Computed values

Crystal	Symmetry	System	Functional	E$_{surf}$ [J/m²]
InCa$_3$N$_3$(001) surface	Cmcm	film thickness 12.5 Å	r2SCAN	0.68